Formula & Case & Theory & Rh-O bond length in the transition state (breaking bond) [Å] & Magnitude of the imaginary frequency at the transition state in the rigid-slab approximation [cm⁻¹] & q_ads(TS), net Bader charge [e] & E_ZPE(TS) − E_ZPE(IS) [eV] \\
\hline
surface step Rh(C2H4)2(acac)* → Rh(C2H4)2* + acac* on the Rh(211) surface & acac: acetylacetonate & rev-vdW-DF2 & 2.71 & 32 & -0.38 & -0.05 \\